Calculated properties

rev-vdW-DF2//r²SCAN+rVV10 run on (101) face of α-cristobalite (SiO2) bearing 4.9 single silanols (≡Si–OH) per square nanometre, reaction La-O-H* + TiCl4 → La-O-TiCl3* + HCl (next cycle's ligand exchange; following O-H* + LaCp3 → O-La(C5H5)2* + CpH and then O-La(C5H5)2* + H2O → O-La(C5H5)(OH)* + CpH and then O-La(C5H5)(OH)* + H2O → O-La(OH)2* + CpH; the grafted La is bonded to two O and two OH of the surface), 1.63 nm² cell (remark: not checked against measurements; the starting surface has a lower form) finished: adsorption energy E_ads of the reactant (negative = exothermic) = -1.68 eV, net energy change from isolated reactants to isolated products = -0.91 eV, final-state energy with the by-product desorbed, referenced to the isolated reactants (best site found) = -0.93 eV, E(adsorbed products before desorption) − E(separated reactants) = -1.22 eV, gaseous product desorption energy = 0.31 eV
HSE06-D3(BJ)//r²SCAN+rVV10 run on Si(100)-2×1 saturated with coadsorbed NH2 and H (one pair per dimer, all NH2 on one side of the row), reaction N-H* + SiH2(NEt2)2 → N-SiH2(NEt2)* + HNEt2 (first ligand exchange), 1.18 nm² cell (remark: not checked against measurements) finished: adsorption energy E_ads of the reactant (negative = exothermic) = -0.77 eV, net energy change from isolated reactants to isolated products = 0.09 eV, final-state energy with the by-product desorbed, referenced to the isolated reactants (best site found) = -0.61 eV